Computed values

Formula; Case; Theory; Remark; Result
O-site C with added H close to the a-HfO2/a-InGa3Zn2O8 interface; 6.8 Å into the amorphous InGa3Zn2O8 from interface 2; r2SCAN; "one site in one model; one charge is only metastable; the glass itself may hold the carrier; the passivant doesn't stay bonded at the defect; includes a wider rearrangement of the stack; an unsure charge correction; the same calculation in HSE06 missed its lab check"; transition level above valence band of amorphous InGa3Zn2O8 (+7/-1) 1.83 eV
N on O's site near the interface of amorphous Al2O3 on amorphous InGa3Zn2O8; 0.2 Å into the amorphous InGa3Zn2O8 from interface 1; TASK; "one site in one model; a metastable level in HSE06; the glass itself may hold the carrier; the same calculation in HSE06 missed its lab check"; transition level above valence band of amorphous InGa3Zn2O8 (+1/0) 0.39 eV